Calculated properties

Zn₄CdMgSe₆ (Pmm2) was studied in r²SCAN, where its crystallographic density Dx equals 4.974 g/cm^3, its average nearest-neighbor distance ⟨dNN⟩ equals 2.486 Å, its a-axis length equals 4.080 Å, its b-axis length equals 4.080 Å, its c equals 17.49 Å and its average nearest-neighbor distance at the 4-coordinate Se site equals 2.509 Å.

Hf₄AsSnN₂ (P6̄m2) was studied in r²SCAN, where its crystallographic density Dx equals 12.15 g/cm^3, its average nearest-neighbor distance ⟨dNN⟩ equals 2.419 Å, its a-axis length equals 3.346 Å, its c equals 13.19 Å and its average nearest-neighbor distance at the 12-coordinate As site equals 3.016 Å.

Within r²SCAN, YLi₅O₄ (C2/m) is found to have a crystallographic density Dx of 2.810 g/cm^3, an average nearest-neighbor distance ⟨dNN⟩ of 1.968 Å, an a-axis length of 4.686 Å, a b-axis length of 10.30 Å, a c of 4.636 Å and an angle between the a and c axes of the conventional cell of 97.66 degrees.

SrSe₃ (Pc) was studied in PBEsol, where its crystallographic density Dx equals 4.930 g/cm^3, its average nearest-neighbor distance ⟨dNN⟩ equals 2.576 Å, its a-axis length equals 5.118 Å, its b-axis length equals 7.359 Å, its c equals 7.438 Å and its angle between the a and c axes of the conventional cell equals 128.7 degrees.

ZrRuFeSn (F-43m) (+0.8% uniaxial strain along [110]) was studied in r²SCAN, where its crystallographic density Dx equals 9.555 g/cm^3, its average nearest-neighbor distance ⟨dNN⟩ equals 2.736 Å, its minimum first-shell distance around Ru equals 2.737 Å, its distance from ruthenium to the furthest atom in its first coordination sphere equals 2.755 Å and its mean transverse strain ε_trans equals -0.204 %.

MgNa₂SiTe₄ (I4̄) was studied in PBEsol, where its crystallographic density Dx equals 3.839 g/cm^3, its average nearest-neighbor distance ⟨dNN⟩ equals 2.713 Å, its a-axis length equals 7.430 Å, its c equals 9.540 Å and its average nearest-neighbor distance at the 4-coordinate Na site equals 3.188 Å.

Within r²SCAN, Co₂LaB₂ (Fddd) is found to have a crystallographic density Dx of 7.207 g/cm^3, an average nearest-neighbor distance ⟨dNN⟩ of 2.175 Å, an a-axis length of 5.768 Å, a b-axis length of 8.853 Å, a c of 10.05 Å and an average nearest-neighbor distance at the 18-coordinate La site of 3.058 Å.

Within r²SCAN, MgYIr2Ge2 (P-3m1) is found to have a crystallographic density Dx of 10.15 g/cm^3, an average nearest-neighbor distance ⟨dNN⟩ of 2.638 Å, an a-axis length of 4.278 Å, a c of 6.635 Å and an average nearest-neighbor distance at the 10-coordinate Ge site of 2.801 Å.

Within r²SCAN, GaPd₂Mg (Fm3̄m) is found to have a crystallographic density Dx of 8.566 g/cm^3, an average nearest-neighbor distance ⟨dNN⟩ of 2.683 Å, an a-axis length of 6.197 Å and an average nearest-neighbor distance at the 8-coordinate Ga site of 2.683 Å.

half-Heusler IrTiAs (+1% biaxial strain in the (001) plane) was studied in r²SCAN, where its crystallographic density Dx equals 10.08 g/cm^3, its average nearest-neighbor distance ⟨dNN⟩ equals 2.564 Å, its minimum first-shell distance around As equals 2.564 Å, its distance from arsenic to the furthest atom in its first coordination sphere equals 2.564 Å and its strain along the (001) plane normal equals -1.155 %.

MgCaSrS₃ (C2/c) was studied in HSE06, where its crystallographic density Dx equals 3.018 g/cm^3, its average nearest-neighbor distance ⟨dNN⟩ equals 2.724 Å, its a-axis length equals 6.982 Å, its b-axis length equals 11.98 Å, its c equals 6.972 Å and its angle between the a and c axes of the conventional cell equals 110.5 degrees.

Within HSE06, NaAlHf2O6 (R3) is found to have a crystallographic density Dx of 7.271 g/cm^3, an average nearest-neighbor distance ⟨dNN⟩ of 1.985 Å, an a-axis length of 5.274 Å, a c of 14.30 Å and a Hf–neighbour distance averaged over the 6 closest atoms of 2.096 Å.

Within r²SCAN, Ga₄Ca₂Se₅S₃ (P1) is found to have a crystallographic density Dx of 4.154 g/cm^3, an average nearest-neighbor distance ⟨dNN⟩ of 2.441 Å, an a-axis length of 6.060 Å, a b-axis length of 6.086 Å, a c of 10.52 Å and a S–neighbour distance averaged over the 2 closest atoms of 2.302 Å.

SnSi₂C₃ (Imm2) was studied in r²SCAN, where its crystallographic density Dx equals 4.872 g/cm^3, its average nearest-neighbor distance ⟨dNN⟩ equals 1.923 Å, its a-axis length equals 3.222 Å, its b-axis length equals 9.709 Å, its c equals 4.595 Å and its Si–neighbour distance averaged over the 4 closest atoms equals 1.904 Å.

Within r²SCAN, In₂Pd (I4/mcm) is found to have a crystallographic density Dx of 9.062 g/cm^3, an average nearest-neighbor distance ⟨dNN⟩ of 2.831 Å, an a-axis length of 6.565 Å, a c of 5.715 Å and an average nearest-neighbor distance at the 10-coordinate Pd site of 2.836 Å.

ZrPb2S5Se (P3m1) was studied in r²SCAN+D3(BJ), where its crystallographic density Dx equals 5.618 g/cm^3, its average nearest-neighbor distance ⟨dNN⟩ equals 2.656 Å, its a-axis length equals 3.785 Å, its c equals 17.75 Å and its average nearest-neighbor distance at the 6-coordinate Pb site equals 2.697 Å.